crystal & space group & system & method & remark & density of states within about 0.2 eV of the Fermi energy [states/eV per atom] \\
\hline
trigonal In$_{6}$PtSr$_{2}$ & #164 & (10-10) facet, 11.2 Å thick & r2SCAN+SOC & doubtful & 0.413 \\
orthorhombic CuAu$_{3}$ & #47 & (110) facet, 4.1 Å thick & vdW-DF-cx & - & 0.316 \\